Within r²SCAN, Ho5Ni3Be (space group Imm2) (remark: 4f moments left out) is found to have a net magnetization of 0.00 Bohr magnetons per atom.
LaPd2Be (space group Cmcm) was studied in r²SCAN, where its V/N equals 18.2 Å3/atom.
GeO2 (space group I41/amd) was studied in HSE, where its calculated band gap equals 4.57 eV. Experimentally, GeO2 (rutile, P42/mnm) has a band gap of 4.68 eV.
Within r²SCAN, Sr2MnFeO6 (space group Fm-3m) is found to have a net magnetization of 0.70 Bohr magnetons per atom.
KLi2Bi (space group Pmmn) was studied in r2SCAN+rVV10, where its net magnetization equals 0.00 Bohr magnetons per atom.
CsN5 (space group I4cm) was studied in HSE, where its calculated band gap equals 7.34 eV.
Within GGA-PBE, La2NiCuZn4 (space group Amm2) is found to have a mass per unit volume of 7.17 g/cm^3, a cohesive energy of 3.00 eV/atom and a density of states at the Fermi level of 0.41 per eV per atom.
BaTaIr5B2 (space group I4/mmm) was studied in GGA-PBE, where its mass per unit volume equals 14.40 g/cm^3, its E_hull (compound itself excluded from the hull) equals 14 meV atom⁻¹, its cohesive energy equals 7.15 eV/atom and its density of states at the Fermi level equals 0.34 per eV per atom.